DFT results

compound & symmetry & system & method & formation energy [eV/atom] \\
\hline
HfBiSb & P4/nmm & 1 + 1 superlattice & GGA-PBEsol & -0.20 \\